First-principles data

MoReSe4, sheet, +0.5% uniaxial strain along a shortest lattice vector by r2SCAN -> work function 4.40 eV
Nb2S3Te, atomically thin sheet, uniaxial ε = +1.6% along the shortest lattice translation by r2SCAN (remark: doubtful) -> work function 5.95 eV